Simulation summary

1. O$_{2}$ interstitial in amorphous InGaZnO$_{4}$ with a low mass density of 4.75 g cm⁻³, next to a void, where at charge 0 it settles as triplet-state O$_{2}$, both O atoms lacking metal bonds, Fermi level at the bottom of the conduction band, O$_{2}$ gas as the reference state: r²SCAN (remark: a learned potential made the glass; not checked against measurements, and a related check on crystals missed; without dispersion; one site in one model; in a larger cell the conduction band may take its electrons) formation energy (charge -1) -0.37 eV
2. As substituting for Si at the tetragonal MoSi$_{2}$(110)/Ta-terminated WC-type TaN(0001) coincidence interface, solute coverage 1 atom per 0.71 nm², 4:9 coincidence cell, 0.1° rotation, TaN strained 2.8% and 2.5%: RPBE (remark: the same calculation in r2SCAN missed its lab check; an idealized interface, with no sites tried inside the TaN; the conductor would break within itself first) Rice-Wang change in the work of separation per solute atom (negative if embrittling) (solute on the MoSi2 fracture surface) -0.83 eV
3. amorphous multicomponent oxide with In, Ga and Zn cations in a mole ratio of 4:1:1, O atom (bonded to 2 In and 1 Ga; 2.68 Å from the defect) at an O vacancy (charge +2; the missing O was bonded to 2 In and 2 Ga; nearest metals Ga at 2.2 Å, In at 2.3 Å, In at 2.5 Å, Ga at 2.8 Å and Zn at 3.3 Å): r²SCAN (remark: such values missed their lab check; a learned potential made the glass; includes a lasting rearrangement of the glass) quadrupole coupling C_Q of ¹⁷O 3.26 MHz, field-gradient asymmetry η 0.49
4. nickel disilicide in Fm$\bar{3}$m, No. 225, randomly distributed C interstitials, 2.9 for every 100 atomic sites of the perfect crystal: GGA-PBEsol (remark: many defects may have changed form on relaxing) typical distance from C to the nearest C 4.60 Å, typical distance from C to the nearest Ni 1.91 Å, typical distance from C to the nearest Si 1.80 Å, typical distance from Ni to the nearest Ni 3.69 Å, typical distance from Ni to the nearest Si 2.30 Å, typical distance from Si to the nearest Si 2.60 Å
5. Σ31 (651)[-111] symmetric tilt grain boundary in bcc Mo: r²SCAN (remark: not checked against measurements) work of separation 4.57 J/m²
6. gas-phase dissociation TiCpH⁻ → TiH⁻ + Cp: ωB97M-V//ωB97X-D3(BJ) (remark: not checked against measurements; a ground state's spin is unsure; more diffuse functions might bind the anion more) dissociation energy at 0 K 3.87 eV
7. tungsten in Im$\bar{3}$m, No. 229, unsupported (111) film with a thickness of 1.83 nm, made, 20-monolayer film, J ∥ [1$\bar{2}$1], 300 K: PBEsol + non-self-consistent spin-orbit coupling on rescaled r²SCAN geometries (remark: not checked against measurements) ballistic conductance per width (Fermi level shifted by -0.2 eV) 9.68 G₀/nm, ballistic conductance per width (Fermi level shifted by -0.1 eV) 9.74 G₀/nm, ballistic conductance per width (Fermi level shifted by +0.1 eV) 6.93 G₀/nm, ballistic conductance per width (Fermi level shifted by +0.2 eV) 6.50 G₀/nm
8. an isolated pair of neutral Mn and Co atoms, lowest electronic state found, spin-unrestricted: scalar-relativistic LDA (remark: unlike r2SCAN's) net number of unpaired spins (0.25 Å apart) 2, net number of unpaired spins (1.2 Å apart) 0.00, net number of unpaired spins (1.3 Å apart) 0.00, net number of unpaired spins (1.8 Å apart) 4
9. Co(0001) with an adatom, reaction Co* + CH3COOH(g) → Co(CH3COO)(g) + 0.5 H2(g) at the added Co atom (originally bonded to 3 Co), surface unit cell of 1.31 nm²: rev-vdW-DF2//r²SCAN+rVV10 (remark: not checked against measurements; its electronic state is in doubt) overall reaction energy per atom removed 2.83 eV
10. gas-phase dissociative electron attachment e⁻ + BMe2(AsH3) → BMe(AsH3)⁻ + CH3: CCSD(T)//ωB97X-D3(BJ) (remark: not checked against measurements; the neutral has a lower form) thermochemical threshold energy at 0 K 3.37 eV
11. zincblende indium phosphide, O on the P site: DD-RSH-CAM (remark: not converged with the cell's size; this method missed its lab check on levels) zero phonon line (hole capture at charge 0) 0.97 eV, relaxation energy (hole capture at charge 0) 0.14 eV, mean phonon energy (hole capture at charge 0) 29 meV, lower bound on the Huang Rhys factor (hole capture at charge 0) 4.8, classical barrier to nonradiative capture (hole capture at charge 0) 1.24 eV, emission peak if radiative (hole capture at charge 0) 0.83 eV
12. rearranged form of bare monoclinic HfO2(001), after replacing 8.5 O per nm² by S, reaction O(surface) + H2S(g) → S(surface) + H2O(g), 1.05 nm² cell: RPBE//r²SCAN+rVV10 (remark: not checked against measurements; a rebuilt layer, which a real surface needn't reach) mean reaction energy (from zero up to this coverage) 0.39 eV, mean reaction energy (from 5.7 per nm² up to this coverage) 0.96 eV
13. the aqueous reaction H2O + SiF3(OB(OH)2) → B(OH)3 + SiF3(OH), undissociated molecules at 1 mol/L in pure water, no explicit solvent: DLPNO-CCSD(T)/CBS//B3LYP-D4 plus ωB97M-V/SMD solvation (remark: checked against only a few measurements) Gibbs energy of reaction at 25 °C -13.5 kJ/mol
14. wurtzite aluminum nitride, interstitial O atom, lowest-energy configuration for each charge state: HSE (remark: the same atoms are lower as another defect; not checked against measurements) transition level above valence band (+1/0) 1.08 eV, pressure coefficient of the transition level's height above the valence band (+1/0) -8 meV/GPa, pressure coefficient of the transition level's depth below the conduction band (+1/0) 52 meV/GPa
15. clean (111) facet of Cu, HfCl4 adsorbed on a full inhibitor layer of benzotriazole (bound by benzotriazole → C6H4N3* + ½ H2; 4.7 per nm²), 1.48 nm² surface unit cell: transition-state theory on optB88-vdW//r²SCAN+rVV10 (remark: not checked against measurements; with estimated vibrations) log10 of the rate constant of molecular desorption in s⁻¹ (150 °C) 12.6
16. O vacancy near the interface of Al$_{2}$O$_{3}$ on cation-terminated In$_{0.5}$Ga$_{0.5}$As(001), 4.5 Å into the amorphous Al2O3 from interface 2, the lower cation-terminated (001) face of In0.5Ga0.5As against Al2O3, at a site bonded to 3 Al, Fermi level at the VBM of In0.5Ga0.5As, against O2 molecules: r²SCAN (remark: one site in one model; not checked against measurements) formation energy (charge 0) 6.96 eV